Calculated properties

Crystal; Space group; Theory; Atomic volume [Å^3/atom]
Mg2Ta2O7; Fd-3m; r2SCAN+D3(BJ)-ATM; 12